Computed values

r2SCAN+D4 predicts that AsOCl3 (space group P2_1/m) has a calculated E_g^dir of 3.46 eV. r2SCAN+rVV10 gives KMnCl3 (potassium manganese chloride) (space group Imma) a magnetic moment of 0.00 μB per atom. r2SCAN+rVV10 predicts that RbIn3S5 (space group P2/m) has a theoretical density of 4.44 g/cm3, an energy relative to the most stable decomposition products of -6 meV atom⁻¹ and a cohesion energy of 3.66 eV per atom. DFT-PBE gives Cr2Ta4O13 (space group C2/m) a heat of formation of -2.52 eV per atom. DD-r2SCANH with spin-orbit coupling predicts that perovskite YGaO3 (space group Pnma) has a calculated E_g of 6.94 eV. r2SCAN+rVV10 predicts that Sc2CF2 (space group R-3m) has an energy relative to the most stable decomposition products of 21 meV atom⁻¹. DFT-PBE gives HfCo3B2 (space group P6/mmm) (without spin polarization) a heat of formation of -0.58 eV per atom. DFT (r2SCAN) predicts that SrCdBi (space group P-6m2) has a theoretical density of 6.78 g/cm3, an energy relative to the most stable decomposition products of 202 meV atom⁻¹, a cohesion energy of 2.26 eV per atom and a Fermi-level density of states of 0.60 per eV per atom. DFT (r2SCAN) predicts that tetragonal Heusler Rh2FeSb has a volume of 14.9 Å3/atom. r2SCAN+U predicts that Cd2P2O7 (cadmium pyrophosphate) (space group C2/m) has a magnetic moment of 0.00 μB per atom. r2SCAN+rVV10 gives Tl2AgAsS4 (space group I-42m) a magnetic moment of 0.00 μB per atom. hybrid DFT (HSE06) gives LiBePO4 (space group I-4) a calculated E_g of 8.57 eV. hybrid DFT (HSE06) predicts that CsTlF3 (space group R-3) has a calculated E_g^dir of 3.98 eV. r2SCAN+U gives CoPO4 (cobalt(III) phosphate) (space group P3_121) a theoretical density of 3.15 g/cm3 and an energy relative to the most stable decomposition products of 56 meV atom⁻¹. DFT-PBE predicts that PbLa4I5 (space group C2/m) has a theoretical density of 5.58 g/cm3, an energy relative to the most stable decomposition products of 13 meV atom⁻¹, a cohesion energy of 3.87 eV per atom and a Fermi-level density of states of 0.63 per eV per atom. r2SCAN+rVV10 predicts that PbO2 (lead dioxide) (space group Pnma) has a G of 35 GPa and an E of 86 GPa.